Computed values

According to r²SCAN+rVV10, Y5InSe4 [I4/m] has an elastic stiffness C16 of 24.3 GPa.

According to r²SCAN+rVV10, Pb2HgSnBr8 [P2/m] has a number of 6s electrons per lead atom in filled states of 2.0, a VBM-referenced center of mass of the occupied Pb 6s partial DOS of -7.05 eV, a number of 6p electrons per lead atom in filled states of 1.4, a number of 5d electrons per mercury atom in filled states of 10, a VBM-referenced center of mass of the occupied Hg 5d partial DOS of -6.37 eV and a number of 5s electrons per tin atom in filled states of 2.0.